Simulation summary

formula	system	theory	remark	energy relative to 0.5 perovskite SrTiO3 + 0.5 perovskite LaScO3 [meV per formula unit]
SrTiO3–LaScO3 perovskite superlattice with (001) orientation	alternating layers 1 and 1 cation planes thick, mechanically free	LDA	not checked against measurements	87.3